Simulation summary

formula & space group & system & functional & remark & result \\
\hline
tetragonal LaCoGe$_{3}$ & I4mm & - & DFT-HSE06 & - & electronic DOS in a window of about ±0.2 eV centered on the Fermi energy 0.269 states/eV per atom \\
tetragonal LiPbSb & P4/nmm & - & mBEEF & - & formation energy -0.35 eV atom⁻¹ \\
rhombohedral KLuO$_{2}$ & R3m & - & PET-OMat-S (machine-learned potential) & - & stiffness matrix element C44 13.37 GPa; ν$_{H}$ 0.295 \\
tetragonal ZrTiRu & I4mm & - & DFT-r2SCAN & - & ρ$_{ph}$(300 K) in the ab plane 26.49 micro-ohm cm; 300 K lattice-scattering resistivity along c 73.23 micro-ohm cm; λ 0.586; electron MFP at 300 K 3.493 nm \\
monoclinic HfVSi$_{2}$O$_{7}$ & C2 & pressure: 3 GPa & HISS & - & average volume per atom 11.4 A^3/atom \\
tetragonal CuZn$_{2}$GaTe$_{4}$ & I$\bar{4}$2m & +0.8% (100) biaxial strain & DFT-r2SCAN & - & lowest zone-centre optic mode frequency (negative when imaginary) 58.83 cm^-1 \\
Nb3WC2N2 & Pmm2 & - & r²SCAN+SOC & doubtful: it includes the strain energy of another functional's geometry & formation energy -0.67 eV atom⁻¹ \\
hexagonal Pd$_{2}$Co$_{3}$In$_{3}$ & P$\bar{6}$2m & - & SOGGA11 & - & formation energy -0.03 eV atom⁻¹ \\
half-Heusler LuPdBi & F-43m & - & DFT-r2SCAN & - & calculated electronic band gap 0.00 eV \\
LaNiAs & P63/mmc & - & DFT-HSE06 & - & calculated electronic band gap 0.00 eV \\
orthorhombic Ti$_{2}$Cr & Cmcm & (001) biaxial strain, ε$_{∥}$ = -1.5%, ε$_{⊥}$ = 0 & SevenNet-l3i5 (machine-learned potential) & without LO-TO splitting & maximum zone-center phonon frequency (no LO-TO splitting) 268 cm^-1 \\
WMo3Se8 & P-6m2 & - & MS2 & - & calculated electronic band gap 0.96 eV \\
tetragonal HfZrNb$_{2}$V$_{4}$Ge$_{4}$ & I4mm & - & DFT-PBEsol & - & lowest zone-centre optic mode frequency (negative when imaginary) 94.60 cm^-1 \\
tetragonal Mg$_{4}$CuAl & I422 & - & HSE12 & - & average volume per atom 19.7 A^3/atom \\
LiYRhP & F-43m & - & PET-MAD-S 1.6 (machine-learned potential) & - & lowest zone-centre optic mode frequency (negative when imaginary) 120.5 cm^-1 \\
monoclinic Cd$_{4}$Hg$_{2}$Se$_{2}$TeS$_{3}$ & C2 & - & SCAN+rVV10 & - & calculated electronic band gap 0.47 eV \\
orthorhombic W$_{2}$VSi$_{2}$Ge & Cmmm & constrained to the Ti$_{2}$VSi$_{2}$Ge lattice & DFT-r2SCAN & - & electronic DOS in a window of about ±0.2 eV centered on the Fermi energy 0.619 states/eV per atom; ħω_p (directional average) 6.614 eV; product of resistivity and electron mean free path, averaged over directions 7.434 10⁻¹⁶ Ω m² \\
In2AlP3 & Cm & - & DFT (LDA) & - & electronic DOS in a window of about ±0.2 eV centered on the Fermi energy 0.353 states/eV per atom \\
trigonal Hf$_{2}$SnSe$_{6}$ & P$\bar{3}$m1 & +1.5% (0001) biaxial strain & PET-MAD-S 1.6+D3(BJ) (machine-learned potential) & - & average volume per atom 26.2 A^3/atom \\
TaIrRhZn & I-4m2 & +1.5% uniaxial strain along [001], other dimensions held & DFT (LDA) & - & electronic DOS in a window of about ±0.2 eV centered on the Fermi energy 0.317 states/eV per atom; Fermi velocity averaged over the Fermi surface 6.968 10⁵ m/s; strain energy E$_{s}$ 3.670 meV atom⁻¹; σ$_{uniaxial}$ (tensile > 0) 5.439 GPa \\
orthorhombic ordered Mg$_{0.75}$Cd$_{0.25}$O & Cmmm & - & PBEsol+D3 & - & calculated electronic band gap 2.30 eV \\
trigonal ordered ZnS$_{0.5}$Te$_{0.5}$ & P3m1 & [11$\bar{2}$0] axis strained uniaxially by +2% & Stillinger-Weber (force field) & - & average volume per atom 24.3 A^3/atom \\
trigonal GePb$_{2}$Te$_{3}$ & P$\bar{3}$m1 & pressure: 2 GPa & DFT-r2SCAN & - & average volume per atom 30.7 A^3/atom \\
rhombohedral GeBi$_{2}$Se$_{4}$ & R$\bar{3}$m & - & rVV10 & - & calculated minimum vertical band gap 0.308 eV \\
tetragonal CoCu$_{5}$ & P4/mmm & [001] axis strained uniaxially by +1.5% & DFT-PBEsol & - & electronic DOS in a window of about ±0.2 eV centered on the Fermi energy 0.587 states/eV per atom; spin polarisation near the Fermi level -48.55 %; maximum local spin moment 1.626 μ_B; strain energy E$_{s}$ 0.920 meV atom⁻¹; σ$_{uniaxial}$ (tensile > 0) 1.685 GPa \\
cubic Sc$_{4}$Pd$_{3}$PtBi$_{4}$ & P$\bar{4}$3m & - & DFT-HSE06 & - & formation energy -1.08 eV atom⁻¹ \\
Sn4SSeTe2 & R-3m & - & vdW-DF2 & - & average volume per atom 33.1 A^3/atom \\
CaLi2As2 & P-3m1 & on the lattice of CaCu2As2 & DFT-r2SCAN & - & ⟨d$_{NN}$⟩ 2.561 Å; average Li-site bond length (4 nearest neighbors) 2.480 Å \\
rhombohedral Pb$_{3}$HgTe$_{4}$ & R3m & - & r²SCAN+rVV10 & doubtful: it includes the strain energy of another functional's geometry & formation energy -0.20 eV atom⁻¹ \\
hexagonal Fe$_{6}$SiGe$_{2}$ & P$\bar{6}$2m & - & PBEsol+SOC & - & calculated electronic band gap 0.00 eV \\
tetragonal WRh$_{2}$Al$_{3}$ & P4/mmm & - & DFT-r2SCAN & - & electronic DOS in a window of about ±0.2 eV centered on the Fermi energy 0.549 states/eV per atom \\
trigonal HfRuI$_{6}$ & P$\bar{3}$1m & - & PET-MAD-S 1.6+D3(BJ) (machine-learned potential) & - & stiffness matrix element C44 10.47 GPa; ν$_{H}$ 0.195 \\